Computed values

We ran DFT-r2SCAN on an O atom (bonded to 2 In and 1 Zn; 3.98 Å from the defect) at interstitial H (charge +1; as a hydroxyl; nearest metals Zn at 2.4 Å, Ga at 2.5 Å, Zn at 2.5 Å, In at 2.9 Å and In at 3.1 Å) in amorphous In-Ga-Zn-O (In:Ga:Zn = 3:2:1) (remark: not checked against measurements; a learned potential made the glass; without the cell's charged background, about 0.2 eV higher per unit of positive charge; with the core hole its sign may differ) and found that its O 1s binding energy shift without final-state effects, relative to the O average in the defect-free film is -0.17 eV and its O 1s binding energy shift in the initial-state approximation, relative to the same atom without the defect is 0.08 eV.
We ran DFT-r2SCAN on an O atom (bonded to 2 In and 1 Ga; 3.65 Å from the defect) at an O vacancy (charge +2; the missing O was bonded to 2 In and 1 Ga; nearest metals In at 1.4 Å, In at 2.5 Å, Zn at 2.9 Å, Ga at 3.0 Å and Zn at 3.3 Å) in amorphous In-Ga-Zn-O (In:Ga:Zn = 5:1:3) (remark: not checked against measurements; a learned potential made the glass; includes a lasting rearrangement of the glass; without the cell's charged background, about 0.2 eV higher per unit of positive charge; with the core hole its sign may differ) and found that its O 1s binding energy shift without final-state effects, relative to the O average in the defect-free film is -0.35 eV and its O 1s binding energy shift in the initial-state approximation, relative to the same atom without the defect is -0.23 eV.
We ran DFT-r2SCAN on an O atom (bonded to 1 In and 3 Zn; 2.87 Å from the defect) at an O vacancy (charge +2; the missing O was bonded to 2 Ga and 1 Zn; nearest metals Ga at 2.0 Å, Zn at 2.5 Å, Zn at 3.1 Å, Ga at 3.2 Å and Zn at 3.4 Å) in amorphous In-Ga-Zn-O (In:Ga:Zn = 1:3:6) (remark: not checked against measurements; a learned potential made the glass; includes a lasting rearrangement of the glass; without the cell's charged background, about 0.2 eV higher per unit of positive charge; with the core hole its sign may differ) and found that its O 1s binding energy shift without final-state effects, relative to the O average in the defect-free film is 0.01 eV and its O 1s binding energy shift in the initial-state approximation, relative to the same atom without the defect is 0.31 eV.
When an O atom (bonded to 2 In, 1 Ga and 1 Zn; 3.10 Å from the defect) at an O vacancy (charge +2; the missing O was bonded to 2 In and 2 Ga; nearest metals Ga at 2.4 Å, In at 2.5 Å, Ga at 2.6 Å, In at 2.9 Å and In at 3.6 Å) in amorphous In-Ga-Zn-O (In:Ga:Zn = 2:3:1) is calculated with DFT-r2SCAN (remark: not checked against measurements; a learned potential made the glass; without the cell's charged background, about 0.2 eV higher per unit of positive charge; with the core hole its sign may differ), the O 1s binding energy shift without final-state effects, relative to the O average in the defect-free film is -0.44 eV and the O 1s binding energy shift in the initial-state approximation, relative to the same atom without the defect is 0.24 eV.